Simulation summary

r²SCAN with HSE06 band edges predicts that Nb incorporated on the Zr sublattice in tetragonal ZrO$_{2}$ (best-case growth conditions for incorporation, μ_Nb = -0.85 eV and μ_Zr = -3.63 eV with the elemental standard states as zero) (remark: not checked against measurements) has a defect formation energy at the valence band maximum (q = -2) of 10.90 eV. B2GP-PLYP-D3(BJ)//ωB97X-D3(BJ) gives the Cl-loss channel forming BCl(NiPr$_{2}$)⁻ in DEA to gaseous BCl$_{2}$(NiPr$_{2}$) (remark: not checked against measurements) a thermochemical threshold E$_{th}$(0 K) of 4.60 eV. DFT (r2SCAN) gives a Zn atom (bonded to 4 O; 3.91 Å from the defect) at an O vacancy (charge 0; the missing O was bonded to 1 Ga and 3 Zn; nearest metals Zn at 1.5 Å, Zn at 1.6 Å, Zn at 1.6 Å, Ga at 2.6 Å and Zn at 3.2 Å) in non-crystalline Ga-Zn oxide of metal composition Ga:Zn = 1:5 (remark: not checked against measurements; a learned potential made the glass; with the core hole its sign may differ) an initial-state Zn 1s core-level binding energy shift relative to the Zn average in the defect-free film of -0.07 eV and a ΔE$_{B}$(Zn 1s, initial state) with respect to the same site in the defect-free cell of 0.20 eV. DFT (r2SCAN) gives an In atom (bonded to 6 O; 2.89 Å from the defect) at interstitial H (charge -1; as a hydroxyl; nearest metals In at 2.5 Å, In at 2.6 Å, In at 2.8 Å, In at 2.9 Å and In at 3.0 Å) in amorphous In2O3 (remark: such values missed their lab check, which had only other elements; a learned potential made the glass; it may ionize in a larger cell; metals trap two of the electrons, and in HSE06 such forms are almost never as stable as charge +1; includes a lasting rearrangement of the glass) a QCC C_Q for In-115 of -109 MHz and a quadrupolar asymmetry parameter η$_{Q}$ of 0.54. DFT (PBEsol) predicts that a supported Mg_4 cluster on bare InP(110) (most stable configuration found, no reaction with the surface) (remark: the same calculation in r2SCAN+rVV10 missed its lab check; the intact adatom is only metastable; a much lower form may have been missed; rests on an intact structure that is metastable against reacting with the surface; the flat form isn't level) has an island binding energy per atom with respect to well-separated adatoms (> 0 if bound) of -0.19 eV. ωB97M-V/SMD//B3LYP-D4 gives the aqueous cleavage of the Si-O bond of Si(CH3)2(OH)-OH (a cluster model of a low-k organosilicate) by water (helped by H3PO4) (3 further explicit waters, etchant at 1 mol/L, an alternative to the lowest path found, associative path) (remark: this method missed its lab check) an effective activation Gibbs energy at 25 °C (maximum rise above the lowest preceding minimum, reactants included) of 85.9 kJ mol⁻¹. transition-state theory on HSE06-D3(BJ)//r²SCAN+rVV10 predicts that the reaction Si-H* + BCl3 → Si-Cl* + BHCl2 (ligand's swap with surface hydrogen) on 2×1-reconstructed Si(100) surface with each dimer atom capped by a single hydrogen atom (A$_{cell}$ = 1.18 nm²) (remark: not checked against measurements) has a lg(k/s⁻¹) for passage over the barrier from the adsorbed state at 300 °C of 6.4 and a lg(k/s⁻¹) for passage over the barrier from the adsorbed state at 400 °C of 7.2. r²SCAN with HSE06 band edges gives Re on Ga's site in Ga3AlP4 in P-43m (an ordered alloy, in the growth that favours it most, with chemical potentials relative to the elements of -0.13 eV for Re and -0.39 eV for Ga) (remark: not checked against measurements) a midgap formation energy of 2.43 eV. LAK on r²SCAN geometries predicts that an O atom (bonded to 2 In and 1 Ga; 3.46 Å from the defect) at interstitial H (charge -1; as a hydroxyl; nearest metals Ga at 2.4 Å, Ga at 2.5 Å, Zn at 2.5 Å, In at 2.7 Å and In at 2.7 Å) in non-crystalline In–Ga–Zn oxide with [In]:[Ga]:[Zn] = 3:2:1 (remark: such values missed their lab check; a learned potential made the glass; it may ionize in a larger cell; metals trap two of the electrons, and in HSE06 such forms are almost never as stable as charge +1) has a ¹⁷O quadrupole coupling constant (C_Q) of 4.03 MHz. r²SCAN+rVV10 predicts that the reaction C=C + HBr → C(Br)-CH of one molecule with one C=C bond in a-C:H with 36 at.% H (modeled as C$_{96}$H$_{54}$) (at one 1.34 Å bond picked as typical, with the attacked C bonded to 1 H and 2 C, and the double bond's other C to 3 C at angles of 113° and 127° to the bond) (remark: this method missed its lab check on reaction energies; the glass is a bond-switching model) has a ΔG$_{rxn}$ (25 °C, each gas at 1 bar) of 1.19 eV, a ΔG$_{rxn}$ (400 °C, each gas at 1 bar) of 1.84 eV and a ΔG$_{rxn}$ (900 °C, each gas at 1 bar) of 2.69 eV. r²SCAN ΔSCF on r²SCAN+rVV10 geometries gives a C atom (bonded to 3 H and N; one of 9 alike) of intact adsorbed Ta(NMe2)5 on clean (111) surface of rhodium (θ = 1.01 nm⁻²) (remark: not checked against measurements; at best metastable, as a reacted form is lower; the hole is probably overscreened in this small cell; a charge-transfer final state, so the main line may lie higher) a C 1s BE shift (adsorbate-free surface WF added, ref. C bonded to 3 H and N in PDMAT gas) of 0.15 eV. r²SCAN with half a core hole gives an O atom (neighbours Ga at 1.87 Å (which has 4 O), Ga at 1.91 Å (3 O), Ga at 1.95 Å (5 O); 3.55 Å from the defect) at an O vacancy (charge 0; the missing O was bonded to 4 Ga; nearest metals Ga at 2.0 Å, Ga at 2.1 Å, Ga at 2.3 Å, Ga at 2.3 Å and Ga at 3.1 Å) in Ga$_{2}$O$_{3}$ (amorphous) (1 eV smearing, energy calibration from the experimental ZnO peak position) (remark: such values missed their lab check; a learned potential made the glass) a leading-edge position of the O K-edge XAS at σ$_{abs}$ = 0.25 Mb of 531.93 eV, a normalized first moment of the O K-edge XAS spectrum over 528–548 eV of 539.14 eV, a X-ray absorption peak energy E$_{p}$ (O K edge, 1st of 2 peaks) of 535.7 eV and a hν at the 2nd of 2 O K-edge absorption maxima of 539.7 eV. DFT (r2SCAN) gives Au incorporated on the Ta sublattice in hexagonal Ta$_{2}$AlC in P6$_{3}$/mmc (remark: not checked against measurements) a dissolution energy of Au with elemental bulk Au and Ta as reference states of 2.80 eV. hybrid DFT (HSE06) gives Sb on Ge's site next to a vacancy of Ge in diamond-cubic Ge in Fd-3m (in its lowest form at each charge) a defect relaxation volume for q = 0 of -9.4 Å^3, a minimum dE_f/dε over defect orientations for biaxial tensile strain in the (001) plane, charge state 0 of 13 meV/%, a (dE_f/dε_∥)_max over orientations, (001) biaxial strain, tension positive, q = 0 of 140 meV/%, a dE_f/dε for uniaxial stress ∥ [110] (ε > 0 in tension, q = 0, min. over orientations) of -11 meV/% and a dE_f/dε for uniaxial stress ∥ [110] (ε > 0 in tension, q = 0, max. over orientations) of 136 meV/%. HISS predicts that a regular Ge-Ge bond with an added N atom near the GeO$_{2}$/Ge(001) interface (at a depth of 1.1 Å in the Ge from interface 1) (remark: one site in one model; the defect moves or rebonds away from this site; a nearby site is lower; a lower state of another sort isn't counted; includes a wider rearrangement of the stack; the same calculation in HSE06 missed its lab check) has a +1/-1 CTL with respect to the VBM of Ge of 0.55 eV. r²SCAN+rVV10//rev-vdW-DF2 gives the reaction SiCl4* → SiCl3* + Cl* on Si-terminated tetragonal WSi2(112) precovered with 7.2 N per nm² (1.24 nm² cell) (remark: the same calculation in rev-vdW-DF2 missed its lab check on clean surfaces' barriers; the barrier may be too high, as the path starts above the reactants' lowest state; the saddle has no imaginary mode on a rigid slab; the surface itself rearranges; the layer rearranges into a higher form than its reference, and a lower one may exist; the clean surface's value is doubtful) a transition-state destabilisation relative to the clean surface, both energies referenced to the gas (positive = less stable) of 0.87 eV. PBEsol on HSE06 geometries predicts that a defect pair of W incorporated on the Hf sublattice and interstitial H in HfZrO$_{4}$ in Pc (polar orthorhombic phase, Hf/Zr in alternating (001) planes, q = +1, S = 1, approx. C1 symmetry) has a total spin population on the H atoms of 0.02 electrons, a total spin population on the Hf atoms of 0.04 electrons, a total spin population on the O atoms of 0.47 electrons, a total spin population on the W atoms of 1.39 electrons and a total spin population on the Zr atoms of 0.08 electrons. DFT (r2SCAN) gives NiSi (MnP-type), (111) twin boundary, Co on Ni site (solute swapped for a Ni atom 1.3 Å from the plane of the boundary, one per 1.14 nm² of boundary area) (remark: not checked against measurements) a ΔE$_{seg}$ from a substitutional site in bulk NiSi (negative = attractive) of 0.28 eV. transition-state theory on rev-vdW-DF2 with r²SCAN+rVV10's prefactor predicts that a single Pb adatom on monolayer 1T-HfS2 (remark: the same calculation in r2SCAN+rVV10 missed its lab check on barriers) has a rate constant k$_{hop}$(25 °C) per path, easiest direction of 2.8e+06 s⁻¹, a rate constant k$_{hop}$(100 °C) per path, easiest direction of 4.5e+07 s⁻¹, a rate constant k$_{hop}$(250 °C) per path, easiest direction of 1.1e+09 s⁻¹ and a rate constant k$_{hop}$(400 °C) per path, easiest direction of 6.1e+09 s⁻¹. r²SCAN+rVV10 predicts that an MFM capacitor at V = 0 (film: Pca21 Hf$_{0.5}$Zr$_{0.5}$O$_{2}$ (001), both electrodes: IrO$_{2}$ (100) with O termination) (8 cation planes thick, ordered alloy, rutile IrO2 strained to fit the film, abrupt single-domain model, polarization counted from cubic fluorite, with 1/2 O removed for each outermost cation at its top interface, polarized toward the top interface) (remark: not checked against measurements; an electrode reconstructed; the film became distorted at an interface) has an electric field across the film thickness (negative when opposing the polarisation) of -10.5 MV/cm. ωB97M-V/SMD//B3LYP-D4 gives the intermediate in the aqueous cleavage of the Si-N bond of Si(CH2SiH3)(OH)2-NHSiH3 (a cluster model of SiCN) by two HF (3 further explicit waters, etchant at 1 mol/L, its parts already together, associative path; at this point: adduct) a Wiberg index of the scissile Si–N bond to the leaving group of 0.35, an IAO-derived charge of the silicon center of 1.79 e, an intrinsic atomic orbital (IAO) charge of the departing nitrogen of -0.94 e and a new-bond Si–F Wiberg index of 0.51. HSE06 on r²SCAN geometries predicts that the recoil ejection of Hf from the surface of amorphous HfO$_{2}$ with 6.7 OH per nm², then with OH replaced by Br at 3.3 per nm² (Hf launched straight out along the surface normal, 5×Hf-O + 2×Hf-Br bonds, 3.55 Å under the highest atom, A = 1.19 nm², T = 0 K) (remark: not checked against measurements; a learned potential made the glass) has a vertical dissociation energy for removing a neutral hafnium atom at fixed geometry of 23.89 eV. HSE06 on r²SCAN geometries predicts that an O atom (bonded to 3 Ga; 3.83 Å from the defect) at interstitial H (charge -1; as H on metal; nearest metals Ga at 1.5 Å, Zn at 2.2 Å, Ga at 2.7 Å, Ga at 3.0 Å and Ga at 3.3 Å) in non-crystalline Ga-Zn oxide of metal composition Ga:Zn = 5:1 (remark: such values missed their lab check; a learned potential made the glass; usually not the lowest form at this charge; includes a lasting rearrangement of the glass) has a ¹⁷O quadrupole coupling constant (C_Q) of 5.68 MHz. hybrid DFT (HSE06) predicts that O incorporated on the C sublattice in beta-SiC (overall spin moment 0 μB when the defect charge is +2, 1 μB when it is +1) (remark: such energies were too low in their lab check) has a classical (Franck-Condon) emission energy for radiative electron capture at charge +2 of 0.21 eV, a vertical absorption energy for exciting an electron from the defect at charge +1 to the conduction band of 0.44 eV, an E$_{em}$ for hole capture at q = +1 (vertical, if radiative) of 1.78 eV and an E$_{opt}$ (vertical), hole photoionization to the valence band from charge +2 of 2.01 eV.